NiAs2O6 in P-31m, (11-20) surface, 4.9 Å film / DFT (PBE) / average nearest-neighbor distance: 1.805 angstrom / separation of the film's two opposite outermost atomic planes: 4.223 angstrom / minimum nearest-neighbour distance: 1.721 angstrom
(111)-oriented fluorite-type nickel disilicide surface, 18.7 Å film / DFT (PBEsol) / average nearest-neighbor distance: 2.316 angstrom / separation of the film's two opposite outermost atomic planes: 16.89 angstrom / minimum nearest-neighbour distance: 2.286 angstrom
MoSSe in #8, sheet, 2 layers / r2SCAN+D3(BJ) / average nearest-neighbor distance: 2.441 angstrom / thickness excluding van der Waals radii: 9.759 angstrom / mean interlayer distance: 6.376 angstrom
(001)-oriented AgAsO$_{2}$ surface in #5, 6.3 Å film / DFT (PBEsol) / average nearest-neighbor distance: 1.898 angstrom / separation of the film's two opposite outermost atomic planes: 3.915 angstrom / minimum nearest-neighbour distance: 1.713 angstrom